According to r²SCAN, the oxygen-vacancy–hydrogen complex near the interface of o-Hf0.5Zr0.5O2(100) grown on a-Al2O3 (0.0 Å from interface 1 on the amorphous Al2O3 side) (remark: one site in one model; the same calculation in HSE06 missed its lab check) has an ε(+1/-1) − E_VBM (orthorhombic Hf0.5Zr0.5O2) of 4.30 eV.
According to TASK, an O vacancy near the interface of orthorhombic Hf0.5Zr0.5O2(100) on amorphous SiO2 (1.9 Å from interface 1 on the amorphous SiO2 side) (remark: one site in one model; a metastable level in HSE06; the same calculation in HSE06 missed its lab check) has an ε(+1/0) − E_VBM (orthorhombic Hf0.5Zr0.5O2) of 0.24 eV.